Calculated properties

germanium grain-boundary diffusion along the CSL Σ5 (210)[001] symmetric tilt boundary in face-centred cubic iridium was studied in PBEsol (remark: the same calculation in r2SCAN missed its lab check), where its energy of substitutional Ge above the most favourable Ge configuration there equals 0.00 eV, its energy of the Ge–vacancy pair on the Ir lattice sites above the Ge ground-state configuration there equals 1.31 eV and its excess energy of interstitial or interstitialcy Ge over the most favorable Ge state there equals 1.11 eV.